Crystal  Space group  System  Functional  Result
BiSbO4  I41/a  -  SevenNet-l3i5 (machine-learned potential)  single-crystal elastic constant C11 193.7 GPa; single-crystal elastic constant C12 126.5 GPa; single-crystal elastic constant C13 79.29 GPa; single-crystal elastic constant C33 160.6 GPa; single-crystal elastic constant C44 25.34 GPa; ω_max(Γ) of the simulation cell 658.5 1/cm
Au4In4SnBi  P3m1, no. 156  (1,1) superlattice  SevenNet-l3i5 (machine-learned potential)  single-crystal elastic constant C11 53.81 GPa; single-crystal elastic constant C12 64.36 GPa; single-crystal elastic constant C13 43.02 GPa; single-crystal elastic constant C33 55.51 GPa; single-crystal elastic constant C44 6.65 GPa
YCu3P2  P-3m1, no. 164  -  PET-MAD-S 1.6 (machine-learned potential)  single-crystal elastic constant C11 202.2 GPa; single-crystal elastic constant C12 84.84 GPa; single-crystal elastic constant C13 75.02 GPa; single-crystal elastic constant C33 153.1 GPa; single-crystal elastic constant C44 26.82 GPa
TlSnBi  P3m1, no. 156  -  PET-OMAD-S (machine-learned potential)  single-crystal elastic constant C11 62.43 GPa; single-crystal elastic constant C12 43.70 GPa; single-crystal elastic constant C13 36.15 GPa; single-crystal elastic constant C33 68.88 GPa; single-crystal elastic constant C44 -4.26 GPa; ω_max(Γ) of the simulation cell 88.45 1/cm